Simulation summary

| Crystal | System | Method | Remark | E$_{vac}$ − E$_F$ [eV] |
|---|---|---|---|---|
| HfSeTe | 2D sheet, two layers, turned 180°, Te over Te | PBE+D3(BJ) | doubtful | 4.8 |
| Cr$_2$Se$_2$Te | 2D sheet, two layers, turned 180°, Te over Se | rev-vdW-DF2 | doubtful | 5.4 |